Calculated properties

Task: estimate the r2SCAN+U+rVV10 result for InMnBr2F (P4/mmm, #123).
Answer: electron effective mass in the ab plane 0.32 mₑ and electron effective mass me* along the c direction 0.16 mₑ

Task: estimate the r2SCAN+rVV10 result for ZrLa3As4 (Cmmm, #65).
Answer: lanthanum 5d density of states at the Fermi energy per eV per lanthanum atom 0.29, lanthanum 4f density of states at the Fermi energy per eV per lanthanum atom 0.061, zirconium 4d density of states at the Fermi energy per eV per zirconium atom 0.64, arsenic 4s density of states at the Fermi energy per eV per arsenic atom 0.002 and arsenic 4p density of states at the Fermi energy per eV per arsenic atom 0.088

Task: estimate the DFT (r2SCAN) result for InFe2MnC (C2/m, #12).
Answer: computed band gap 0.00 eV

Task: estimate the DFT (r2SCAN) result for Al6CoGe2 (P-62m, #189).
Answer: reflectivity at 450 nm 64 %, reflectivity at 550 nm 63 %, reflectivity at 633 nm 63 % and reflectivity at 650 nm 63 %

Q: What does DFT (r2SCAN) give for MgAg7Zn2Sb2 (Cmmm)?
A: The formation enthalpy is 0.02 eV atom⁻¹.

Task: estimate the r2SCAN+U result for Ce2NBr3 (I41/a, #88).
Answer: formation enthalpy -2.21 eV atom⁻¹

Q: What does r2SCAN+rVV10 give for ZrBi3 (Cmcm)?
A: The interband ε2 at 0.5 eV is 53, the interband ε2 at 0.75 eV is 41, the interband ε2 at 1 eV is 41, the interband ε2 at 1.25 eV is 43, the interband ε2 at 1.5 eV is 32 and the interband ε2 at 2 eV is 30.

Task: estimate the r2SCAN+rVV10 result for NpKI6 (C2/m, #12).
Answer: computed band gap 0.30 eV

Task: estimate the DFT (r2SCAN) result for Al7Ag12Sc2 (P-3, #147).
Answer: scandium electric field gradient (Vzz) -1.93 ×10²¹ V/m², (Vxx − Vyy)/Vzz at the Sc site 0.00, absolute value of the nuclear quadrupole coupling constant of scandium 10.3 MHz and highest zero-field quadrupole resonance frequency of the Sc nuclei 2.20 MHz

Q: What does r2SCAN+U+rVV10 give for NaLiMn2Br6 (R3)?
A: The ⟨q_Bader⟩(Na) is 0.87 e, the ⟨q_Bader⟩(Li) is 0.91 e, the ⟨q_Bader⟩(Mn) is 1.37 e and the ⟨q_Bader⟩(Br) is -0.75 e.

Task: estimate the DFT (r2SCAN) result for Sc2ZnGe2 (P4/mbm).
Answer: ε1 at 633 nm 8.6 and imaginary part of the dielectric constant at a wavelength of 633 nm 18

Q: What does r2SCAN+U give for NpInBaBr6 (P-31c, #163)?
A: The ⟨q_Bader⟩(Ba) is 1.59 e, the ⟨q_Bader⟩(In) is 0.79 e, the ⟨q_Bader⟩(Np) is 2.00 e and the ⟨q_Bader⟩(Br) is -0.73 e.